Simulation summary

## Ga3Ir2NiTi3 [P-62m]
r2SCAN results
volume: 14.5 Å³/atom

## NbNaN2 [R-3m]
r2SCAN results
electron density of states mass: 1.6 m_e
effective density of conduction states at 300 K: 5.1e+19 per cm³
distance to the next conduction band: 2.16 eV
hole mass: 0.40 m_e
hole density of states mass: 1.4 m_e
effective density of valence states at 300 K: 4.3e+19 per cm³